First-principles data

When a neutral Cd vacancy in Mg2Ag3Cd3 (P-6m2) (24-atom cell) is calculated with r2SCAN+D3(BJ) (remark: doubtful), the electronic density of states near the Fermi level (within about 0.4 eV) is 0.279 states/eV per atom.